Simulation summary

Si adatom on free-standing monolayer 2H-WSe2 was studied in dielectric-dependent range-separated hybrid r²SCAN (remark: such values missed their lab check), where its transition level above valence band (+2/+1) equals 0.37 eV, its transition level below conduction band (+2/+1) equals 2.20 eV, its transition level relative to the vacuum level (+2/+1) equals -5.39 eV, its transition level above valence band (+1/0) equals 0.89 eV, its transition level below conduction band (+1/0) equals 1.69 eV and its transition level relative to the vacuum level (+1/0) equals -4.88 eV.

A C_O center in trigonal yttrium oxyfluoride was studied in r²SCAN with HSE06 band edges (remark: a charge may not be stable; the host's gap may be too narrow), where its transition level above valence band (+2/+1) equals 3.23 eV, its transition level below conduction band (+2/+1) equals 3.41 eV, its transition level above valence band (+1/0) equals 3.44 eV, its transition level below conduction band (+1/0) equals 3.20 eV, its transition level above valence band (0/-1) equals 3.56 eV and its transition level below conduction band (0/-1) equals 3.08 eV.

Within dielectric-dependent range-separated hybrid r²SCAN, S on O's site in free-standing monolayer SnO (remark: the defect holds the carrier little better than the perfect sheet does; such values missed their lab check) is found to have a transition level above valence band (+1/0) of 0.92 eV, a transition level below conduction band (+1/0) of 4.70 eV and a transition level relative to the vacuum level (+1/0) of -6.13 eV.

Within DD-r²SCAN, a Vac_Zn center in zinc oxide (in its lowest form at each charge) (remark: not checked against measurements) is found to have a transition level above valence band (-1/-2) of 1.62 eV, a pressure coefficient of the transition level's height above the valence band (-1/-2) of -6 meV/GPa and a pressure coefficient of the transition level's depth below the conduction band (-1/-2) of 22 meV/GPa.

Within r2SCAN, a Cr_Ga center in gallium nitride (in its lowest form at each charge) (remark: not checked against measurements) is found to have a transition level above valence band (+1/0) of 1.84 eV, a pressure coefficient of the transition level's height above the valence band (+1/0) of 9 meV/GPa and a pressure coefficient of the transition level's depth below the conduction band (+1/0) of 26 meV/GPa.

An Ir_Si center in beta-silicon nitride (P63/m) (in its lowest form at each charge) was studied in DD-r²SCAN (remark: not checked against measurements), where its transition level above valence band (+1/0) equals 2.07 eV, its pressure coefficient of the transition level's height above the valence band (+1/0) equals 3 meV/GPa and its pressure coefficient of the transition level's depth below the conduction band (+1/0) equals 11 meV/GPa.

Within HSE06, a Pb_Zr center in m-zirconium dioxide (in its lowest form at each charge) (remark: not checked against measurements) is found to have a transition level above valence band (+1/0) of 0.32 eV, a pressure coefficient of the transition level's height above the valence band (+1/0) of -7 meV/GPa and a pressure coefficient of the transition level's depth below the conduction band (+1/0) of 3 meV/GPa.

A Cu_i center in FeSi-type ruthenium monosilicide (P213) was studied in HSE06 (remark: an unsure finite-size correction; a lower state may be missing; spin-orbit coupling matters here, and is left out; less sure for a partly filled d or f shell; this method missed its lab check), where its transition level above valence band (+1/0) equals 0.45 eV and its transition level below conduction band (+1/0) equals 0.30 eV.

an adatom of Cu on free-standing monolayer 2H-MoSe2 was studied in r²SCAN+rVV10 + spin-orbit coupling (remark: such values missed their lab check), where its transition level above valence band (+1/0) equals 0.85 eV, its transition level below conduction band (+1/0) equals 0.61 eV, its transition level relative to the vacuum level (+1/0) equals -4.63 eV, its transition level above valence band (0/-1) equals 1.83 eV, its transition level below conduction band (0/-1) equals -0.36 eV and its transition level relative to the vacuum level (0/-1) equals -3.65 eV.

Within r2SCAN, N on O's site in amorphous Ga-Zn oxide (Ga:Zn = 2:1) (at an O site originally bonded to Ga at 1.86 Å, Ga at 1.92 Å, Ga at 2.02 Å) (remark: a learned potential made the glass; not checked against measurements, and a related check on crystals missed; one site in one model; includes a lasting rearrangement of the glass) is found to have a transition level above valence band (+1/-1) of 0.29 eV.

the in-layer H interstitial defect in free-standing ML 2H-MoTe2 was studied in dielectric-dependent range-separated hybrid r²SCAN (remark: the defect holds the carrier little better than the perfect sheet does; such values missed their lab check), where its transition level above valence band (0/-1) equals 1.69 eV, its transition level below conduction band (0/-1) equals 0.22 eV and its transition level relative to the vacuum level (0/-1) equals -3.71 eV.

A Sc_W center in 2H-tungsten disulfide (P63/mmc) was studied in G₀W₀@r²SCAN + r²SCAN+rVV10 relaxation energies (remark: less sure for a partly filled d or f shell; a doubtful quasiparticle; not converged with the cell's size; not checked against measurements), where its transition level above valence band (0/-1) equals 0.18 eV.

Within r²SCAN with HSE06 band edges + a polaron self-interaction correction, As on Si's site in Si2CN4 (Aea2) (remark: may be too deep; a charge may not be stable; the host's gap may be too narrow; this method missed its lab check) is found to have a transition level above valence band (+1/0) of 2.47 eV, a transition level below conduction band (+1/0) of 3.30 eV, a transition level above valence band (0/-1) of 2.60 eV and a transition level below conduction band (0/-1) of 3.17 eV.

P on Se's site in free-standing monolayer WSSe (Janus 2H) was studied in r²SCAN+rVV10 + spin-orbit coupling (remark: a carrier spreads over the cell; such values missed their lab check), where its transition level above valence band (0/-1) equals 0.37 eV, its transition level below conduction band (0/-1) equals 1.21 eV and its transition level relative to the vacuum level (0/-1) equals -5.05 eV.

A Hf_Al center in alpha-aluminum oxide (R-3c) was studied in G₀W₀@r²SCAN + r²SCAN relaxation energies (remark: spin-orbit coupling matters here, and is left out; less sure for a partly filled d or f shell; the host's gap may be too narrow; not converged with the cell's size; not checked against measurements), where its transition level above valence band (+1/0) equals 7.61 eV and its transition level above valence band (0/-1) equals 8.31 eV.

Within r²SCAN with HSE06 band edges, a N_O center in polar orthorhombic hafnia (Pca21) (on the 4a site with 3 Hf + 1 O neighbours at a mean 2.21 Å) (remark: the host's gap may be too narrow; this method missed its lab check) is found to have a transition level above valence band (0/-1) of 2.32 eV and a transition level below conduction band (0/-1) of 3.76 eV.